| crystal | symmetry | case | method | remark | result |
|---|---|---|---|---|---|
| CoGa₃ (100) grown on Ta₄AlC₃ (0001) | - | - | r²SCAN+rVV10 | - | work of separation 3.67 J/m²; shortest distance across 2.50 Å; contact potential -0.423 eV |
| magnesium (0001)/BiAlO₃ (112̄0) | - | - | r²SCAN+rVV10 with HSE06 band edges | this method failed a lab check: a barrier's change between two metals on one substrate | electron barrier 0.460 eV; hole barrier 3.22 eV |
| tetragonal TlInSe2 | I4/mcm | - | r²SCAN | - | bulk modulus 28 GPa |
| niobium (110) grown on tin monosulfide (100) | - | - | r²SCAN+rVV10 | - | shortest distance across 2.40 Å; interface dipole 0.466 eV |
| I41/a ZrGeO4(103) on Fddd RuAl2(111) | - | - | r²SCAN+rVV10 | - | work of separation 3.24 J/m²; shortest distance across 1.82 Å; interface dipole 0.884 eV |
| aluminum phosphide (110) on top of RbSmO₂ (101̄4) | - | - | r²SCAN+rVV10 with HSE06 band edges | 4f levels left out | valence offset (film less substrate) 1.84 eV; conduction offset (film less substrate) -0.782 eV |
| Zr₃Te | I4̄ | partner: Mg(0001), face: (1 1 0) | PBEsol | - | work of adhesion to Mg(0001) by PBEsol 1.69 J/m²; wetting ratio with Mg(0001) by PBEsol 1.34; energy of the interface with Mg(0001) by PBEsol 0.36 J/m² |
| nickel disilicide (111) grown on cubic gallium nitride (100), fit 3 | - | - | r²SCAN+rVV10 | - | shortest distance across 1.67 Å |
| Al₂CaO₄ | P2₁/m | - | an optimally tuned hybrid | - | calculated band gap 8.4 eV |
| MgBaO₂ | P3₁21 | - | TASK | - | calculated excess of the least direct gap over the band gap in TASK 0.10 eV |
| palladium sulfide (110) on top of silicon (110) | - | - | r²SCAN+rVV10 with HSE06 band edges | - | valence offset (film less substrate) -0.505 eV; conduction offset (film less substrate) -0.739 eV |
| tungsten (110)/Sr-terminated strontium hafnate (010) | - | - | r²SCAN+rVV10 | - | spacing 2.37 Å |
| Zr₃O (0001) grown on magnesium iodide (0001) | - | - | r²SCAN+rVV10 | this method failed a lab check: work of separation | work of separation 0.422 J/m² |
| hafnium tritelluride (001) grown on thallium iodide (111) | - | - | r²SCAN+rVV10 | - | shortest distance across 3.55 Å; interface dipole -0.0939 eV |
| monolayer boron nitride stacked on monolayer MgAl₂Se₄ | - | - | HSE06 with r²SCAN's spin-orbit shift | - | calculated lower sheet's gap 2.10 eV; calculated upper sheet's gap 5.65 eV |
| Al with Na in solid solution (600 K) | - | - | r²SCAN | - | free energy of segregation to grain boundaries -0.841 eV; segregation energy at the deepest site -0.920 eV; volume added per dissolved atom 9.49 Å³ |
| Fm-3m Pt(111) on Pnma BiCuS2(001) | - | - | r²SCAN+rVV10 | - | shortest distance across 2.31 Å; interface dipole 0.789 eV |
| R-3 La4Ti3O12(0001) on P63/mmc WSe2(0001) | - | - | r²SCAN+rVV10 with HSE06 band edges | - | valence offset (film less substrate) -1.56 eV; conduction offset (film less substrate) 1.52 eV |
| titanium nitride (001)/ceria (110) | - | - | r²SCAN+rVV10 with HSE06 band edges | - | electron barrier 0.658 eV |
| PbTi/alumina gate stack | - | - | r²SCAN with HSE06 band edges | a learned potential made the glass; doubtful | hole barrier 4.27 eV |
| Im-3m Na(110) on P63/mmc Ti3SiC2(0001) | - | - | r²SCAN+rVV10 | - | work of separation 1.48 J/m²; shortest distance across 2.86 Å; contact potential -2.19 eV |
| TaB2 on CdS(10-10) | - | - | r²SCAN with HSE06 band edges | this method failed a lab check: a barrier's change between two contacts on one III–V crystal; this method failed a lab check: a barrier's change between two nitrides or other such compounds on Si or Ge | electron barrier -0.174 eV; hole barrier 2.34 eV |
| indium(I) iodide (010) grown on lead selenide (100) | - | - | r²SCAN+rVV10 | - | work of separation 0.380 J/m²; shortest distance across 3.39 Å; interface dipole 0.0293 eV |
| Mn₂Au (001)/TbNiSb (100) | - | - | r²SCAN+rVV10 with HSE06 band edges | this method failed a lab check: a barrier's change between two metals on one substrate; 4f levels left out | electron barrier 0.235 eV; hole barrier 0.212 eV |